Calculated properties

Within rev-vdW-DF2//r2SCAN+rVV10, the removal of one surface atom as GeCl(g) on Si0.5Ge0.5(100)-(2×1):Cl surface (one Cl on each dimer atom) with 13.1 O per nm² then adsorbed (periodic surface cell, 1.23 nm² in area) (remark: not checked against measurements; a rebuilt layer, which a real surface needn't reach; an upper bound; one random arrangement of the alloy) is found to have a removal energy at the easiest site found, with any ligands taken from the surface of 4.78 eV. Within HSE06//r2SCAN+rVV10, the removal of one surface atom as H2O(g) on initially bare α-quartz SiO2(0001), closed by siloxane bridges, after adsorbing 4.9 HBr per nm² (1.44 nm² cell) (remark: not checked against measurements; a rebuilt layer, which a real surface needn't reach; an upper bound) is found to have a removal energy at the easiest site found, with any ligands taken from the surface of 0.71 eV. The removal of one surface atom as AlF3(g) on AlN(0001), with NH2 on three in four of the top Al atoms and NH3 on the rest, after replacing 6.0 NH2 per nm² by F (1.00 nm² cell) was studied in RPBE//r2SCAN+rVV10 (remark: not checked against measurements; an upper bound; the polar slab has an unscreened field), where its removal energy at the easiest site found, with any ligands taken from the surface equals 6.67 eV. Within RPBE//r2SCAN+rVV10, the removal of one surface atom as H2O(g) on hydroxyl-terminated monoclinic ZrO2(-111) with 4.5 bridging OH/nm², loaded with 1.5 HF/nm² (periodic surface cell, 1.33 nm² in area) (remark: not checked against measurements; a rebuilt layer, which a real surface needn't reach; an upper bound) is found to have a removal energy at the easiest site found, with any ligands taken from the surface of 0.68 eV. The removal of one surface atom as AsCl3(g) on GaAs(110) + 8.9 Cl/nm² (adsorbed on the bare surface) (periodic surface cell, 1.35 nm² in area) was studied in rev-vdW-DF2//r2SCAN+rVV10 (remark: not checked against measurements; a rebuilt layer, which a real surface needn't reach; an upper bound), where its removal energy at the easiest site found, with any ligands taken from the surface equals 3.01 eV. Within rev-vdW-DF2//r2SCAN+rVV10, the removal of one surface atom as AlBr2(g) on initially bare Al(111), after adsorbing 4.8 Br per nm² (0.83 nm² cell) (remark: not checked against measurements; a rebuilt layer, which a real surface needn't reach; an upper bound) is found to have a removal energy at the easiest site found, with any ligands taken from the surface of 2.40 eV. Within HSE06//r2SCAN+rVV10, the removal of one surface atom as SiCl4(g) on Si(100)-(2×1), with one H on each dimer atom, after replacing 6.8 H per nm² by Cl (1.18 nm² cell) (remark: not checked against measurements; an upper bound) is found to have a removal energy at the easiest site found, with any ligands taken from the surface of 5.40 eV. The removal of one surface atom as NiCl2(g) on initially bare NiSi(010), in the setting Pnma, whose b is the shortest axis, after adsorbing 7.1 Cl per nm² (1.13 nm² cell) was studied in RPBE//r2SCAN+rVV10 (remark: not checked against measurements; a rebuilt layer, which a real surface needn't reach; an upper bound; the starting surface has a lower form), where its removal energy at the easiest site found, with any ligands taken from the surface equals 2.93 eV. Within HSE06//r2SCAN+rVV10, the removal of one surface atom as GaCl3(g) on initially bare amorphous InGaZnO4 surface at an adsorbed HCl coverage of 6.0 nm⁻² (periodic surface cell, 1.16 nm² in area) (remark: not checked against measurements; a rebuilt layer, which a real surface needn't reach; an upper bound; one patch of a glass that a learned potential made) is found to have a removal energy at the easiest site found, with any ligands taken from the surface of 2.55 eV. Within rev-vdW-DF2//r2SCAN+rVV10, the removal of one surface atom as SiF4(g) on OH-terminated 4H-SiC(0001) (one OH per surface Si) with 6.1 OH/nm² replaced by F (periodic surface cell, 0.98 nm² in area) (remark: not checked against measurements; an upper bound; on the hexagonally stacked one of this polytype's two terraces; the starting surface has a lower form) is found to have a removal energy at the easiest site found, with any ligands taken from the surface of 9.02 eV. The removal of one surface atom as H2O(g) on initially bare amorphous Al2O3 surface at an adsorbed HF coverage of 5.4 nm⁻² (periodic surface cell, 1.11 nm² in area) was studied in RPBE//r2SCAN+rVV10 (remark: not checked against measurements; a rebuilt layer, which a real surface needn't reach; an upper bound; one patch of a glass that a learned potential made; the slab may be too thin), where its removal energy at the easiest site found, with any ligands taken from the surface equals -0.02 eV. The removal of one surface atom as LaF3(g) on rearranged hydroxylated (OH-terminated) hexagonal La2O3(0001) surface at an adsorbed HF coverage of 5.0 nm⁻² (periodic surface cell, 1.20 nm² in area) was studied in HSE06//r2SCAN+rVV10 (remark: not checked against measurements; a rebuilt layer, which a real surface needn't reach; an upper bound), where its removal energy at the easiest site found, with any ligands taken from the surface equals 3.90 eV.